First-principles data

[HISS] N-decorated V_O near the interface of SiO₂ on the polar faces of 4H-polytype SiC, 0.9 Å deep in amorphous SiO₂ measured from interface 1, SiO₂ on the (0001) Si face of 4H-SiC (remark: one site in one model; shallow levels aren't counted; its rebonding leaves an atom further out short of a bond): most stable defect charge state at the valence-band edge of 4H-SiC = 1 e, q at EF = E_CBM (4H-SiC) = -1 e
[DFT-r2SCAN] extra hydrogen atom in an interstitial position near the Al₂O₃/SiC(0001) boundary (4H polytype), 2.4 Å into the amorphous Al₂O₃ from interface 2, the C face, (000-1), of 4H-SiC against Al₂O₃, bonded to 1 O at charge +1, bonded to 2 Al at charge -1 (remark: one site in one model; shallow levels aren't counted; its depth differs with its charge): most stable defect charge state at the valence-band edge of 4H-SiC = 1 e, q at EF = E_CBM (4H-SiC) = -1 e